Simulation summary

We ran LAK on r2SCAN geometries on an In atom (bonded to 6 O; 3.72 Å from the defect) at an O vacancy holding one H (charge +1; as H on metal; the missing O was bonded to 2 In and 1 Ga; nearest metals Ga at 1.9 Å, In at 2.0 Å, In at 2.4 Å, Ga at 3.3 Å and Zn at 3.4 Å) in non-crystalline InGaZnO₄ formed by cooling at 3 kelvin per picosecond (remark: such values missed their lab check, which had only other elements; a learned potential made the glass) and found that its quadrupole coupling C_Q of ¹¹⁵In is -240 MHz.
We ran r2SCAN+rVV10 on the band of the symmetric Si-Cl stretch of Cl bonded to Si (mixed with the motion of the slab's own bonds; skeletal bend at Si bonded to three Cl and O; one mode per cell) at the reacting site before the step O-H* + O-SiCl3* → (O)2SiCl2* + HCl (earlier: SiCl4 binds at O-H and loses Cl as HCl) on amorphous SiO2 with 4.1 OH per nm² (1.5 nm² cell) (remark: one small patch, and a learned potential made the glass) and found that its mean length of the stretching bonds is 2.022 Å and its Cartesian force constant between the bond's two atoms (along the bond) is 16.2 eV/Å².